Hf₄N (Cmmm) / HSE12s / density of states within about 0.2 eV of the Fermi level: 0.289 states/eV per atom
In₄Al₃As₂Sb₅ (R3m) / vdW-DF (remark: doubtful: it includes the strain energy of another functional's geometry) / energy of formation: -0.20 eV/atom
Co2Pd5Pt (I4/mmm) / DFT (r2SCAN) / volume: 14.3 Å³/atom
AuCu (P-6m2) / PBEsol+SOC / density of states within about 0.2 eV of the Fermi level: 0.317 states/eV per atom
Al₄GeHfO₁₀ (Amm2) / DFT (PBEsol) / lowest optical phonon at the zone centre (negative if imaginary): 121.9 cm⁻¹
ZrS₂ (R-3m) / r2SCAN+D3(BJ)+SOC / volume: 23.3 Å³/atom
Rh₂FeGa (P4/mmm) / r2SCAN+rVV10 / volume: 13.3 Å³/atom
InAsO₄ (I-4) / DFT (r2SCAN) / volume: 18.9 Å³/atom